Calculated properties

- an O vacancy with added H near the interface of SiO2 on the polar faces of GaN, 5.8 Å into the amorphous SiO2 from interface 1, the Ga face, (0001), of GaN against SiO2: r²SCAN (remark: one site in one model; a metastable level in HSE06; the same calculation in HSE06 missed its lab check) thermodynamic charge-state transition energy (0/-1) from the valence band top of GaN 2.18 eV
- interstitial H in the near-interface region of the HfO2/GaN(0001) system, 1.1 Å into the amorphous HfO2 from interface 1, the Ga face, (0001), of GaN against HfO2, bonded to 1 O at charge +1, bonded to 1 Ga + 1 Hf at charge -1: r²SCAN (remark: one site in one model; a metastable level in HSE06; the H stays a proton, with its electrons on the stack's own atoms; its depth differs with its charge; the same calculation in HSE06 missed its lab check) thermodynamic charge-state transition energy (0/-1) from the valence band top of GaN 1.06 eV
- Al vacancy in the interfacial region of pseudomorphic Al0.5Ga0.5N on GaN(0001), 1.6 Å deep on the Al0.5Ga0.5N side of interface 1 with Ga-polar (0001) GaN, 4 N neighbours: r²SCAN (remark: one site in one model; a metastable level in HSE06; the defect moves or rebonds away from this site; the same calculation in HSE06 missed its lab check) thermodynamic charge-state transition energy (+3/+2) from the valence band top of GaN 0.41 eV
- (V_N + 2H) defect near the interface of Al2SiO5 with the GaN(0001) substrate, depth 1.5 Å in the GaN, Ga-polar (0001) face against Al2SiO5, interface 1: r²SCAN (remark: one site in one model; a metastable level in HSE06; the passivant doesn't stay bonded at the defect; the defect moves or rebonds away from this site; includes a wider rearrangement of the stack; the same calculation in HSE06 missed its lab check) thermodynamic charge-state transition energy (+4/+3) from the valence band top of GaN 0.54 eV
- F on N's site with added H near the interface of Si3N4 on the polar faces of GaN, depth 6.1 Å in the GaN, Ga-polar (0001) face against Si3N4, interface 1: HSE (remark: one site in one model; a metastable level; this method missed its lab check) thermodynamic charge-state transition energy (+3/+2) from the valence band top of GaN 2.52 eV, thermodynamic charge-state transition energy (+2/+1) from the valence band top of GaN 0.83 eV
- interstitial O in the near-interface region of the Al2O3/GaN(0001) system, at 3.8 Å from interface 1 into amorphous Al2O3 (GaN (0001), Ga face, against Al2O3), q = 0: bonded to 2 Al + 1 O, q = -2: bonded to 3 Al: TASK (remark: one site in one model; a metastable level in HSE06; the same calculation in HSE06 missed its lab check) thermodynamic charge-state transition energy (0/-1) from the valence band top of GaN 0.58 eV, thermodynamic charge-state transition energy (-1/-2) from the valence band top of GaN 0.10 eV
- C on N's site with added H near the interface of pseudomorphic Al0.25Ga0.75N on GaN(0001), depth 4.2 Å in the GaN, Ga-polar (0001) face against Al0.25Ga0.75N, interface 1: HISS (remark: one site in one model; one charge is only metastable; the passivant doesn't stay bonded at the defect; the same calculation in HSE06 missed its lab check) thermodynamic charge-state transition energy (+1/0) from the valence band top of GaN -0.04 eV